Simulation summary

crystal, symmetry, system, functional, remark, result
polar orthorhombic (Pca21) HfO2 with Zr on 50% of the cation sites, -, "stress-free, one quasi-random Hf16Zr16O64 cell, single domain, axis 1 the long one and 3 along the polarization as counted from fluorite", GGA-PBEsol, not checked against measurements, C11 381 GPa; C22 388 GPa; C33 377 GPa; C23 129 GPa; C13 116 GPa; C12 151 GPa
ScPdSi, Pnma, r2SCAN-optimized geometry with lattice parameters b < a < c, LAK + Boltzmann transport with a constant relaxation time, the same calculation in r2SCAN missed its lab check on Hall coefficients for a constant mean free path; so anisotropic that a polycrystal's value can lie far from the mean, "ordinary Hall coefficient R_0 at 295 K in a weak field parallel to a (negative for electron-like carriers) 5.16 ×10⁻¹⁰ m³/C; 295 K ordinary Hall coeff. (low field, B along b, − for electrons, + for holes) 2.88 ×10⁻¹⁰ m³/C; ordinary Hall coefficient R_0 in the low-field limit (T = 295 K, H ∥ c, negative for electrons) 4.49 ×10⁻¹⁰ m³/C; ordinary Hall effect (OHE) coefficient averaged over orientations at 295 K (weak field, negative for electrons) 4.17 ×10⁻¹⁰ m³/C"
rutile tin dioxide, P42/mnm, "Si-for-Sn substitution (Si_Sn), charge +1, spin 1/2, about C2v symmetry, nucleus: Sn with 6 O at 2.05 to 2.12 Å, 3.64 Å from the atom with the most spin, mean of 2 alike", PBEsol on HSE06 geometries, the isotropic part lacks core polarization, ¹¹⁹Sn isotropic hyperfine parameter 33.1 MHz; anisotropic ¹¹⁹Sn hyperfine coupling constant b (A∥ = a + 2b) -0.40 MHz
"Ge(100)-(2×1), with one H on each dimer atom", -, "gain peak (mostly the Ge-H stretch of GeH bonded to three Ge) in the infrared difference spectrum (after less before, reacting groups only, field normal to the surface, 20 cm-1 line width) of the step Ge-H* + HfCl4 → Ge-HfCl3* + HCl, 1.3 nm² cell", r²SCAN+rVV10, the product may have lower forms, harmonic vibrational wavenumber ν̃ 2038 1/cm
polar orthorhombic (Pca21) HfO2 with Sn on 6.25% of the cation sites and uncompensated vacancies on 1.56% of the O sites, -, "stress-free, one quasi-random Hf30Sn2O63 cell, uniform polarization reversal with oxygen crossing the cation planes, through Pbcm", r²SCAN, not checked against measurements, "energy barrier for polarization reversal 168.9 meV per formula unit; reaction energy of polarization switching, E_final − E_initial, without dopant rearrangement 0.1 meV per formula unit; spontaneous polarization P_s (half the switched charge along c) 69.8 μC/cm2"
A-type lanthanum oxide, -, "oxygen divacancy (V_O–V_O), spin-3/2 center with net charge -3 and nearly C_2h symmetry, on one oxygen site with 4 La neighbors at 2.39 Å on average and another with 4 at 2.39 Å on average", r²SCAN on HSE06 geometries, the ground state is unsure, total lanthanum spin population 2.05 electrons; total oxygen spin population 0.95 electrons
"amorphous mixed oxide of indium, gallium and zinc in the atomic proportions 5:1:6", -, "Zn atom (bonded to 4 O at 1.91 to 2.10 Å), sample 4, generated by quenching, no defect introduced", r²SCAN with semicore states, such values missed their lab check; a learned potential made the glass, ⁶⁷Zn quadrupolar coupling constant C_Q -22.5 MHz
surface step Rh(PF3)(ads) → Rh(ads) + PF3(ads) on RhAl(110) with mixed Al/Rh termination, -, -, r²SCAN+rVV10//rev-vdW-DF2, the same calculation in rev-vdW-DF2 missed its lab check, reaction barrier measured from the adsorbed reactant 0.97 eV